Computed values

Within ωB97X-D3(BJ), gaseous BrF (name: bromine monofluoride) is found to have a Hirshfeld charge on Br of 0.13 e and a Hirshfeld charge on F of -0.13 e.